Calculated properties

1. amorphous phase of InGaZnO4 (3 K/ps quench), O atom (bonded to 2 Ga and 1 Zn; 3.36 Å from the defect) at interstitial H (charge -1; as H on metal; nearest metals Zn at 1.8 Å, In at 2.0 Å, Zn at 2.1 Å, Ga at 3.1 Å and Ga at 3.4 Å): DFT-r2SCAN (remark: such values missed their lab check; a learned potential made the glass; usually not the lowest form at this charge; includes a lasting rearrangement of the glass) ¹⁷O quadrupole coupling constant (C_Q) 4.71 MHz, EFG asymmetry parameter η 0.67